First-principles data

formula & case & theory & remark & result \\
\hline
F-modified α-Al$_2$O$_3$(0001) with 15.3 nm⁻² bridge-bonded F, after 2:1 F-for-O substitution of 2.2 O nm⁻² & reaction O(surface) + 2 HF(g) → 2 F(surface) + H2O(g), surface unit cell of 1.37 nm² & r²SCAN+rVV10 & not checked against measurements; a rebuilt layer, which a real surface needn't reach & mean reaction energy (from zero up to this coverage) -0.62 eV; mean reaction energy (from 1.5 per nm² up to this coverage) -1.52 eV \\
Si(111), with one F on each top Si atom & etch step (*Si)3SiF + Cl(g) → (*Si)2SiClF + *Si• (Cl• breaking the Si-Si back bond), 1.15 nm² cell & HSE06-D3(BJ)//r²SCAN+rVV10 & this method missed its lab check on barriers; a barrierless path may exist; its electronic state is in doubt; semilocal DFT tends to lower or remove radicals' barriers; the saddle may be that of another motion & activation barrier (from an intermediate) 0.30 eV; reverse barrier (from an intermediate) 0.52 eV; overall barrier (largest rise from any state to a later one) 0.38 eV \\
freestanding 1T-PtS$_2$ monolayer with one Ni adatom & - & HSE & - & most stable charge with Fermi level in mid gap 1 e; highest stable charge 1 e; lowest stable charge -1 e \\
Al$_2$O$_3$ on (001)-oriented Ge & Ge atom (bonded to 4 Ge at 2.44 to 2.47 Å; 7.6 Å into the Ge from the interface) in a stack & HSE & one small model of the interface & intrinsic-atomic-orbital (IAO) charge of Ge (ground state) 0.00 e \\